Calculated properties

DFT (r2SCAN) gives the Σ27 (115)[1-10] symmetric tilt grain boundary in bcc Ta (remark: may depend on the cell's size) a radius of the largest interstitial hole, to the nearest nucleus of 2.15 Å.